Computed values

non-crystalline In–Ga–Zn oxide with [In]:[Ga]:[Zn] = 1:4:1, H atom (of a hydroxyl; nearest O at 0.989 and 1.92 Å; its O has Ga at 2.08 Å (which has 5 O), In at 2.18 Å (5 O), In at 2.38 Å (6 O)) at interstitial H (charge +1; as a hydroxyl; nearest metals Ga at 2.4 Å, Zn at 2.5 Å, In at 2.6 Å, In at 2.8 Å and Zn at 3.4 Å); LAK on r²SCAN geometries (remark: such values missed their lab check, which had only other elements; a learned potential made the glass); quadrupole coupling C_Q of ²H: 0.225 MHz; field-gradient asymmetry η: 0.04
amorphous Ga-Zn-O with Ga:Zn = 1:1, H atom (neighbours Zn at 1.63 Å (which has 4 O), Zn at 1.77 Å (4 O); nearest O at 2.60 and 2.61 Å) at an O vacancy with one H 2.5 Å away (charge -1; as H on metal; the missing O was bonded to 1 Ga and 2 Zn; the metals nearest to the vacant site are Ga at 1.6 Å, Zn at 1.7 Å, Zn at 2.2 Å, Ga at 2.9 Å and Ga at 3.3 Å); LAK on r²SCAN geometries (remark: such values missed their lab check, which had only other elements; a learned potential made the glass; metals trap two of the electrons); quadrupole coupling C_Q of ²H: 0.071 MHz; field-gradient asymmetry η: 0.23
amorphous Ga-Zn-O with Ga:Zn = 2:1, H atom (neighbours Zn at 1.63 Å (which has 3 O), Ga at 1.77 Å (4 O); nearest O at 2.35 and 2.54 Å) at an O vacancy holding two H (charge 0; as two H on metals; the missing O was bonded to 2 Ga and 2 Zn; nearest metals Zn at 1.7 Å, Ga at 2.0 Å, Ga at 2.2 Å, Zn at 2.4 Å and Zn at 3.5 Å); r2SCAN meta-GGA (remark: such values missed their lab check, which had only other elements; a learned potential made the glass); quadrupole coupling C_Q of ²H: 0.069 MHz; field-gradient asymmetry η: 0.24
amorphous In-Ga-Zn oxide (In:Ga:Zn = 10:1:1), H atom (neighbours Ga at 1.68 Å (which has 3 O), In at 1.93 Å (4 O); nearest O at 2.54 and 2.72 Å) at an O vacancy holding two H (charge +2; as one H on metal and a hydroxyl; the missing O was bonded to 2 In and 1 Ga; nearest metals Ga at 1.8 Å, In at 2.0 Å, In at 2.3 Å, In at 3.2 Å and In at 3.5 Å); LAK on r²SCAN geometries (remark: such values missed their lab check, which had only other elements; a learned potential made the glass); quadrupole coupling C_Q of ²H: 0.077 MHz; field-gradient asymmetry η: 0.23
amorphous In-Zn-O with In:Zn = 2:1, H atom (of a hydroxyl; nearest O at 1.016 and 2.77 Å; its O has Zn at 2.10 Å (which has 4 O), In at 2.15 Å (5 O), In at 2.23 Å (5 O); H at 1.260 Å) at two interstitial H from a split H2 (charge 0; as one H on metal and a hydroxyl; the metals nearest to either H are Zn at 1.8 Å, In at 2.0 Å, Zn at 2.5 Å, In at 2.6 Å and In at 2.6 Å); HSE06 on r²SCAN geometries (remark: such values missed their lab check, which had only other elements; a learned potential made the glass); quadrupole coupling C_Q of ²H: 0.173 MHz; field-gradient asymmetry η: 0.05
amorphous In-Ga-O with In:Ga = 2:1, H atom (neighbours Ga at 1.56 Å (which has 4 O), In at 2.09 Å (5 O); nearest O at 2.45 and 2.45 Å) at interstitial H (charge -1; as H on metal; nearest metals Ga at 1.6 Å, In at 2.1 Å, Ga at 3.0 Å, Ga at 3.1 Å and Ga at 3.4 Å); LAK on r²SCAN geometries (remark: such values missed their lab check, which had only other elements; a learned potential made the glass; usually not the lowest form at this charge); quadrupole coupling C_Q of ²H: 0.099 MHz; field-gradient asymmetry η: 0.08
amorphous In-Ga-Zn oxide (In:Ga:Zn = 2:3:1), H atom (of a hydroxyl; nearest O at 0.977 and 2.03 Å; its O has In at 2.11 Å (which has 5 O), In at 2.46 Å (6 O), In at 2.51 Å (5 O)) at interstitial H (charge -1; as a hydroxyl; nearest metals In at 2.6 Å, Ga at 2.8 Å, In at 2.9 Å, Ga at 3.0 Å and In at 3.1 Å); r2SCAN meta-GGA (remark: such values missed their lab check, which had only other elements; a learned potential made the glass; metals trap two of the electrons, and in HSE06 such forms are almost never as stable as charge +1; includes a lasting rearrangement of the glass); quadrupole coupling C_Q of ²H: 0.261 MHz; field-gradient asymmetry η: 0.06
non-crystalline In–Ga–Zn oxide with [In]:[Ga]:[Zn] = 5:1:6, H atom (of a hydroxyl; nearest O at 0.972 and 2.47 Å; its O has Zn at 2.02 Å (which has 4 O), In at 2.12 Å (5 O), In at 2.37 Å (6 O); H at 1.73 Å) at two interstitial H from a split H2 (charge 0; as one H on metal and a hydroxyl; the metals nearest to either H are Zn at 1.7 Å, Zn at 1.8 Å, In at 2.7 Å, Zn at 2.7 Å and Zn at 2.7 Å); HSE06 on r²SCAN geometries (remark: such values missed their lab check, which had only other elements; a learned potential made the glass); quadrupole coupling C_Q of ²H: 0.281 MHz; field-gradient asymmetry η: 0.01